Simulation summary

- Ga4S4TeSe (Imm2, orthorhombic): DFT-LDA average volume per atom 24.1 Å3/atom
- InNaRb2F6 (I4/m, tetragonal): GGA-PBEsol (remark: without LO-TO splitting) top zone-centre optical mode 497 cm^-1
- WBaSe4 (I41/amd, tetragonal): AM05 calculated electronic band gap 1.02 eV
- LiAuTe (F-43m): DFT-LDA ν_VRH 0.360, longitudinal wave velocity of the polycrystalline aggregate 3.339 km/s, polycrystalline transverse sound velocity 1.562 km/s, elastic-constant Debye temperature T_D 189.2 K
- AlIn4N4Sb (R3m, rhombohedral): GGA-PBEsol (remark: without LO-TO splitting) top zone-centre optical mode 736 cm^-1
- Zr2N2Se (P63/mmc, hexagonal), (0001) biaxial strain, ε = -1%: HSE06 hybrid DFT ε_zz (z normal to the (0001) plane) 0.723 %
- MgAg2SnS4 (P-42m), -3% biaxial strain in the (001) plane: DSH calculated E_g^dir 2.266 eV
- SnIrRuTi (I-4m2, tetragonal): PET-OMAD-S (machine-learned potential) frequency of the lowest Γ-point optical mode (negative values denote imaginary frequencies) 134.8 cm^-1